Simulation summary

Task: estimate the PET-OMat-S+D3(BJ) (machine-learned potential) result for Sr3AsBi (Pm-3m).
Answer: enthalpy of formation -0.84 eV per atom

Q: What does SCAN give for Al2NAs (P-4m2)?
A: The density of states N(E) averaged over approximately E_F ± 0.2 eV is 0.165 states/eV per atom and the mean carrier speed at the Fermi energy is 4.348 10⁵ m/s.

Task: estimate the GW (G₀W₀@PBE) result for γ-CuI.
Answer: computed lowest direct bandgap 2.144 eV
In the lab, CuI (F-43m) shows a band gap of 3.12 eV (zincblende, direct, T up to about 10 K).

Task: estimate the PBE+D3(BJ) result for Au2WS4 (P-42m) (+1.5% uniaxial strain along [110]) (remark: without LO-TO splitting).
Answer: highest phonon wavenumber at q = 0 (without LO–TO splitting) 424 1/cm

Q: What does HSE06@PBE give for a two-dimensional structure of BiSb5Te9 (+0.5% uniaxial strain along a shortest lattice vector)?
A: The conduction band minimum below the vacuum level is 4.23 eV.

Task: estimate the MS2 result for a sheet of CdPbO2.
Answer: computed E_g 1.54 eV

Q: What does SevenNet-l3i5 (machine-learned potential) give for Ti2NbN3 (Immm)?
A: The bulk elastic modulus is 304 GPa.

Task: estimate the PET-OMat-S (machine-learned potential) result for SnCSi6 (R3m).
Answer: isotropic shear modulus μ (Hill approximation) 51.22 GPa, E_Hill 129.2 GPa, elastic constant C11 167.1 GPa, elastic constant C12 61.83 GPa, elastic constant C13 44.72 GPa and elastic constant C33 175.9 GPa

Q: What does DFT-PBEsol give for Ta5Hf3C8 (R-3m)?
A: The mean atomic volume is 11.4 Å³ per atom.

Task: estimate the HSE06@PBE result for K4CdP2 (R-3m) (+0.8% uniaxial strain along [11-20]).
Answer: computed E_g 1.44 eV

Task: estimate the DFT-PBE result for Y3TlZnP4 (P-43m) (+1.6% biaxial strain in the (001) plane).
Answer: mean atomic volume 30.8 Å³ per atom

Q: What does PET-MAD-S 1.6 (machine-learned potential) give for Zn2Cd4SeTe5 (Pmm2)?
A: The enthalpy of formation is -0.61 eV per atom.

Task: estimate the LAK result for BiNbTe2 (P-3m1).
Answer: computed E_g 0.00 eV

Q: What does DFT (LDA) give for bcc W?
A: The density of states N(E) averaged over approximately E_F ± 0.2 eV is 0.479 states/eV per atom, the mean carrier speed at the Fermi energy is 8.404 10⁵ m/s, the isotropic shear modulus μ (Hill approximation) is 159.4 GPa, the E_Hill is 413.0 GPa, the elastic constant C11 is 566.0 GPa and the elastic constant C12 is 222.4 GPa.
Measurements on W (Im-3m) find a shear modulus of 151.4 GPa (single crystal, 298 K, same in all directions), a Young's modulus of 411 GPa (isotropic), a C11 of 523.3 GPa (single crystal, 300 K, adiabatic) and a C12 of 204.5 GPa (single crystal, 298 K).

Task: estimate the DFT-PBEsol result for La2ScAlO6 (P4/mmm) (remark: doubtful: it includes the strain energy of another functional's geometry).
Answer: enthalpy of formation -3.36 eV per atom

Task: estimate the DFT-r2SCAN result for NiCoB2 (Pmn21).
Answer: density of states N(E) averaged over approximately E_F ± 0.2 eV 0.420 states/eV per atom